{"compound": "CdHgS2", "space_group": "P3m1, no. 156", "system": "(1,1) superlattice", "method": "Stillinger-Weber (force field)", "cell volume per atom [Å3/atom]": 25.0}
{"compound": "AlGaAs2", "space_group": "P3m1, no. 156", "system": "(2,2) superlattice", "method": "PW91", "cell volume per atom [Å3/atom]": 23.7}
{"compound": "HfZrSn2S4Se4", "space_group": "P3m1", "system": "2 + 2 superlattice", "method": "rev-vdW-DF2", "cell volume per atom [Å3/atom]": 24.5}
{"compound": "TiMo2RuN2", "space_group": "Imm2, no. 44", "method": "r2SCAN", "cell volume per atom [Å3/atom]": 11.8}
{"compound": "wurtzite MgSe", "method": "PBEsol", "cell volume per atom [Å3/atom]": 26.1}
{"compound": "Y2CF", "space_group": "R-3m", "method": "optB88-vdW", "cell volume per atom [Å3/atom]": 16.2}
{"compound": "Hf2Ti2CN", "space_group": "P2, no. 3", "system": "(2,2) superlattice", "method": "LDA", "cell volume per atom [Å3/atom]": 13.9}
{"compound": "Hf2S2TeSe", "space_group": "P3m1, no. 156", "system": "(1,1) superlattice", "method": "LDA", "cell volume per atom [Å3/atom]": 23.0}
{"compound": "SiGeO4", "space_group": "F-43m, no. 216", "method": "rigid-ion Morse (force field)", "cell volume per atom [Å3/atom]": 18.9}
{"compound": "MgZnO2", "space_group": "P-4m2", "method": "LDA", "cell volume per atom [Å3/atom]": 11.5}
{"compound": "VGeSi", "space_group": "F222", "method": "r2SCAN", "cell volume per atom [Å3/atom]": 13.5}
{"compound": "ScInB2N4", "space_group": "P3m1, no. 156", "system": "(2,2) superlattice", "method": "PET-OMAD-S (machine-learned potential)", "cell volume per atom [Å3/atom]": 10.2}